Computed values

Task: estimate the r²SCAN+rVV10 result for a surface O atom (bonded to 3 Hf, and to Zr of the adsorbate; 1.1 Å below the adsorbate-free surface's top heavy atom) beside the adsorbed product of the step O-H* + ZrCp(NMe2)3 → O-Zr(C5H5)(NMe2)2* + HNMe2 on hydroxylated monoclinic HfO2(-111), with 2.3 terminal OH and 2.3 bridging OH per nm² (coverage 0.76 per nm²) (remark: the product may have lower forms).
Answer: shortest O–Hf bond length 2.20 Å, distance from O to its farthest bonded Hf neighbor 2.29 Å and bond length between surface O and adsorbate Zr 2.23 Å